Simulation summary

With rSCAN, we obtain for a nanosheet of TaS₂ (tantalum disulfide) a density of states N(E) averaged over approximately E_F ± 0.2 eV of 0.723 states/eV per atom.

Calculations on a nanosheet of NbS₂ (niobium disulfide) (two layers, parallel, S over a hollow) with PBE+D3(BJ) yield a density of states N(E) averaged over approximately E_F ± 0.2 eV of 0.849 states/eV per atom and a bilayer E_bind per unit area of 0.527 J m⁻².